First-principles data

crystal  case  functional  transition level above valence band (+1/0) [eV]  transition level below conduction band (+1/0) [eV]
pyrite-type ruthenium diselenide  I replacing Se  DFT-HSE06  1.25  0.01